- tetragonal In2SnS [I-42d]: G0W0@HSE06 with spin-orbit coupling inversion energy by G0W0 (negative if inverted) 0.29 eV, margin of the class by G0W0 0.29 eV
- cubic HfMo2 [Fd-3m]: G0W0@HSE06 with spin-orbit coupling inversion energy by G0W0 (negative if inverted) -2.32 eV, margin of the class by G0W0 0.27 eV
- cubic indium monobismuthide (InBi) [F-43m]: G0W0@HSE06 with spin-orbit coupling inversion energy by G0W0 (negative if inverted) -2.19 eV, margin of the class by G0W0 2.19 eV